DFT results

r2SCAN on PBEsol geometries predicts that randomly placed Si atoms on Hf sites in HfN (space group Fm-3m) (2.9 per 100 lattice sites, or 6% of the Hf sites) has an approximate relative contribution of hafnium to the PDOS at EF of 81 %, an approximate relative contribution of nitrogen to the PDOS at EF of 17 % and an approximate relative contribution of silicon to the PDOS at EF of 2 %.
r2SCAN on PBEsol geometries predicts that randomly placed Si vacancies in CoSi2 (space group Fm-3m) (5.8 per 100 lattice sites, or 9% of the Si sites) has an approximate relative contribution of cobalt to the PDOS at EF of 81 % and an approximate relative contribution of silicon to the PDOS at EF of 19 %.
r2SCAN on PBEsol geometries gives randomly placed interstitial N atoms in CuAl2 (space group I4/mcm) (6.2 per 100 lattice sites) an approximate relative contribution of copper to the PDOS at EF of 54 %, an approximate relative contribution of aluminum to the PDOS at EF of 41 % and an approximate relative contribution of nitrogen to the PDOS at EF of 6 %.
r2SCAN on PBEsol geometries gives randomly placed O atoms on N sites in Mo2N (space group I41/amd) (12.0 per 100 lattice sites, or 36% of the N sites) (remark: the perfect host distorts too; even the perfect host changes shape in PBEsol, so it may not keep this structure; a cell changed shape, which a film might not allow) an approximate relative contribution of molybdenum to the PDOS at EF of 95 %, an approximate relative contribution of nitrogen to the PDOS at EF of 3 % and an approximate relative contribution of oxygen to the PDOS at EF of 2 %.